DFT results

With DFT-r2SCAN, we obtain for Cu2ZnHfS4 in I-42m (-0.8% biaxial strain in the (001) plane) (remark: without LO-TO splitting) an ω_max(Γ) of 375 cm-1. With MACE-MPA-0 (machine-learned potential), we obtain for MoV₄ in I4/m, tetragonal (in the unit cell of MoFe₄) (remark: without LO-TO splitting) an ω_max(Γ) of 339 cm-1. Calculations on PdAlSb in F4̄3m, cubic with optPBE-vdW (remark: without LO-TO splitting) yield an ω_max(Γ) of 183 cm-1. Calculations on CsNbCl₆ in R3̄, rhombohedral with DFT-PBEsol (remark: without LO-TO splitting) yield an ω_max(Γ) of 360 cm-1.